1. an isolated pair of neutral He and B atoms, lowest electronic state found: scalar-relativistic r2SCAN energy of the next electron configuration found above the lowest (0.1 Å apart) 0.93 eV, energy of the next electron configuration found above the lowest (0.125 Å apart) 0.17 eV, energy of the next electron configuration found above the lowest (0.15 Å apart) 0.80 eV, energy of the next electron configuration found above the lowest (0.2 Å apart) 0.67 eV, energy of the next electron configuration found above the lowest (0.25 Å apart) 0.26 eV, energy of the next electron configuration found above the lowest (0.3 Å apart) 0.07 eV
2. isolated neutral C–As atom pair, best candidate found for the electronic ground state: scalar-relativistic r2SCAN energy of the next electron configuration found above the lowest (0.125 Å apart) 1 eV, energy of the next electron configuration found above the lowest (0.15 Å apart) 0.72 eV, energy of the next electron configuration found above the lowest (0.2 Å apart) 0.31 eV, energy of the next electron configuration found above the lowest (0.25 Å apart) 0.09 eV, energy of the next electron configuration found above the lowest (0.35 Å apart) 0.34 eV, energy of the next electron configuration found above the lowest (0.4 Å apart) 0.75 eV
3. isolated neutral Li–Ta atom pair, best candidate found for the electronic ground state: scalar-relativistic r2SCAN energy of the next electron configuration found above the lowest (0.4 Å apart) 0.13 eV, energy of the next electron configuration found above the lowest (0.45 Å apart) 0.26 eV, energy of the next electron configuration found above the lowest (0.5 Å apart) 0.59 eV, energy of the next electron configuration found above the lowest (1 Å apart) 0.96 eV, energy of the next electron configuration found above the lowest (1.1 Å apart) 0.77 eV, energy of the next electron configuration found above the lowest (1.2 Å apart) 0.58 eV
4. an isolated pair of neutral Tc and Pt atoms, lowest electronic state found: scalar-relativistic r2SCAN energy of the next electron configuration found above the lowest (0.4 Å apart) 0.28 eV, energy of the next electron configuration found above the lowest (0.45 Å apart) 0.32 eV, energy of the next electron configuration found above the lowest (0.5 Å apart) 0.72 eV, energy of the next electron configuration found above the lowest (0.6 Å apart) 0.03 eV, energy of the next electron configuration found above the lowest (0.7 Å apart) 0.10 eV, energy of the next electron configuration found above the lowest (0.8 Å apart) 0.39 eV
5. an isolated pair of neutral H and La atoms, lowest electronic state found: scalar-relativistic r2SCAN energy of the next electron configuration found above the lowest (0.3 Å apart) 0.46 eV, energy of the next electron configuration found above the lowest (0.35 Å apart) 0.50 eV, energy of the next electron configuration found above the lowest (0.4 Å apart) 0.53 eV, energy of the next electron configuration found above the lowest (0.45 Å apart) 0.51 eV, energy of the next electron configuration found above the lowest (0.5 Å apart) 0.37 eV, energy of the next electron configuration found above the lowest (0.6 Å apart) 0.20 eV